Calculated properties

Task: estimate the r²SCAN+rVV10 result for cubic zinc-blende (F-43m) Ga0.75Sc0.25N with 12.5% O on the anion sublattice and compensating cation vacancies on 4.17% of cation sites (unstressed, disorder represented by a single Ga34Sc12N42O6 quasirandom cell).
Answer: effective number of nearest neighbors of O 3.0 and mean bond length of oxygen atoms 1.941 angstrom

Q: What does transition-state theory on r²SCAN+rVV10 (no better than guessing on published processes) give for the initial uptake of (1-ethyl-1,4-cyclohexadiene)(ethylbenzene)ruthenium after the inhibitor acetic acid (100 Pa; a full layer wherever it stays) on bare TiN(100) substrate compared with an amorphous Si3N4 substrate exposing 4.3 NH2 and 4.3 NH sites per nm² (at 10 Pa precursor) (remark: this method missed its lab check on sticking probabilities; first steps on ideal surfaces, not a film's selectivity; one patch of a glass that a learned potential made; the slab has a lower form; this approach missed its lab check on selectivity; uptake on Si3N4 is rough; uptake on TiN(100) may be too low)?
A: The log₁₀ of the uptake-rate ratio of TiN(100) to Si3N4 at 150 °C is -32.8, the log₁₀ of the uptake-rate ratio of TiN(100) to Si3N4 at 250 °C is -26.9 and the log₁₀ of the uptake-rate ratio of TiN(100) to Si3N4 at 350 °C is -22.8.